DFT results

With GGA-PBEsol, we obtain for a slab model of the (110) surface of Pt2RhTi3 (thickness ≈ 8 Å, indexed as {110} in the underlying tetragonal cell) a work function of 4.36 eV.

With GGA-PBEsol, we obtain for a (110)-oriented surface of C3N2Zr8 [C2/m, No. 12] (16.7 Å thick film) a work function of 3.23 eV.

Calculations on a (11-20)-oriented surface of Se2Y3 [R-3m, No. 166] (7.8 Å thick film) with GGA-PBEsol yield a work function of 3.02 eV.

Calculations on a sheet of Nb2Mo3S7Se3 [Cm] (2 layers) with rVV10 (remark: doubtful) yield a work function of 5.95 eV.

Calculations on a (010)-oriented surface of Mo2Ta2W [Fmm2, No. 42] (4.6 Å thick film) with r2SCAN+SOC yield a work function of 4.65 eV.

Calculations on a (101)-oriented surface of As2Nb5Si [I4/mcm, No. 140] (11.4 Å thick film) with HSE yield a work function of 3.94 eV.

Calculations on a (110)-oriented surface of Ru5ScZr4 [P4/mmm, No. 123] (6.8 Å thick film) with r²SCAN yield a work function of 4.39 eV.

Calculations on the Ir_V defect in a sheet of PdTe6V2 (1 in every 6 substituted) with GGA-PBEsol yield a work function of 4.79 eV.

Calculations on a (101)-oriented surface of Fe8Si [I4/mmm, No. 139] (9.3 Å thick film) with HSE yield a work function of 3.92 eV.

With PBEsol+SOC, we obtain for a 2D sheet of FeNiSe4 [C2/m, No. 12] (2-layer-thick film) a work function of 5.14 eV.

With SOGGA, we obtain for the (100) surface of Ta4Nb5 [I4/mmm] (19.7 Å film) a work function of 3.65 eV.

With rev-vdW-DF2, we obtain for a (110)-oriented surface of AlCo2Mo [P4/mmm, No. 123] (9.5 Å thick film) a work function of 4.81 eV.

With r²SCAN, we obtain for a (110)-oriented surface of RuZr5 [P4/mmm, No. 123] (4.6 Å thick film) a work function of 3.86 eV.

Calculations on a (110)-oriented surface of CoTa8 [I4/mmm, No. 139] (20.3 Å thick film) with r2SCAN+rVV10 yield a work function of 4.96 eV.

Calculations on a (11-20)-oriented surface of CoMoRu2 [P-6m2, No. 187] (8.1 Å thick film) with r²SCAN yield a work function of 4.14 eV.

With HSE, we obtain for a (110)-oriented surface of AgHf2Nb [P4/mmm, No. 123] (4.8 Å thick film) a work function of 4.12 eV.